DFT results

* Ba3Al5 (space group R-3m): r2SCAN formation energy per atom -0.3 eV per atom
* TaMnSi (space group P-62m): r2SCAN formation energy per atom -0.6 eV per atom